Simulation summary

With r2SCAN+rVV10, we obtain for monoclinic Sr2Pd2Sb (space group #15) a mean Bader basin volume (Sr) of 19.3 Å³, a mean Bader basin volume (Pd) of 26.0 Å³ and a mean Bader basin volume (Sb) of 32.9 Å³. Calculations on orthorhombic CuScSnSeS2 (space group #63) with r2SCAN yield a mean Bader basin volume (Cu) of 12.5 Å³, a mean Bader basin volume (Sc) of 10.4 Å³, a mean Bader basin volume (Sn) of 21.9 Å³, a mean Bader basin volume (Se) of 26.9 Å³ and a mean Bader basin volume (S) of 25.9 Å³. With r2SCAN+rVV10, we obtain for monoclinic Ba2PbAsP (space group #11) a mean Bader basin volume (Ba) of 31.7 Å³, a mean Bader basin volume (Pb) of 29.2 Å³, a mean Bader basin volume (As) of 44.1 Å³ and a mean Bader basin volume (P) of 40.2 Å³. Calculations on monoclinic FrBiO2 (space group #15) with r2SCAN+rVV10 yield a mean Bader basin volume (Fr) of 38.5 Å³, a mean Bader basin volume (Bi) of 26.7 Å³ and a mean Bader basin volume (O) of 17.0 Å³. With r2SCAN+rVV10, we obtain for Ba4N2ICl (space group R-3m) a mean Bader basin volume (Ba) of 27.8 Å³, a mean Bader basin volume (N) of 21.9 Å³, a mean Bader basin volume (I) of 45.5 Å³ and a mean Bader basin volume (Cl) of 33.5 Å³. Calculations on Ce2Th3O9 (space group I-4m2) with r2SCAN+U yield a mean Bader basin volume (Ce) of 20.4 Å³, a mean Bader basin volume (Th) of 17.2 Å³ and a mean Bader basin volume (O) of 14.3 Å³. With r2SCAN, we obtain for CaGa2Al6 (space group P4/mmm) a mean Bader basin volume (Ca) of 14.2 Å³, a mean Bader basin volume (Ga) of 27.8 Å³ and a mean Bader basin volume (Al) of 15.4 Å³. With r2SCAN+rVV10, we obtain for orthorhombic BaCaMgP2 (space group #36) a mean Bader basin volume (Ba) of 29.1 Å³, a mean Bader basin volume (Ca) of 14.1 Å³, a mean Bader basin volume (Mg) of 6.8 Å³ and a mean Bader basin volume (P) of 40.5 Å³.